Simulation summary

When a sodium substitutional on titanium (NaTi) in tetragonal Ti₂C [I4₁/amd, no. 141] (1 of 16 replaced) is calculated with rev-vdW-DF2, the density of states within about 0.4 eV of the Fermi level is 0.644 states/eV per atom.
We ran LDA on tetragonal YCuSi [P4/nmm, no. 129] and found that its density of states within about 0.4 eV of the Fermi level is 0.393 states/eV per atom.
We ran vdW-DF on Pd substituting for Ni in ZrNi3S3 [R-3] (1 in 12) and found that its density of states within about 0.4 eV of the Fermi level is 0.742 states/eV per atom, its spin polarisation near the Fermi level is -10.12 %, its net spin moment of the cell is 3.423 μB and its largest spin moment on one atom is 0.278 μB.
When tetragonal Pd₂AuCu₃ [P4/mmm, no. 123] is calculated with r²SCAN, the density of states within about 0.4 eV of the Fermi level is 0.309 states/eV per atom.